Task: estimate the DFT-r2SCAN result for TiCrB2 (Amm2, No. 38).
Answer: shear modulus 224.4 GPa and Young's modulus 524 GPa

Task: estimate the r²SCAN+rVV10 result for KAgS (Fddd, No. 70).
Answer: shear modulus 6 GPa and Young's modulus 17 GPa

Task: estimate the r²SCAN+rVV10 result for CsAgC4Cl2 (P2_1/m, No. 11).
Answer: shear modulus 32 GPa and Young's modulus 82 GPa

Q: What does r²SCAN+rVV10 give for Pb2O3 (Pmn21)?
A: The shear modulus is 24 GPa and the Young's modulus is 59 GPa.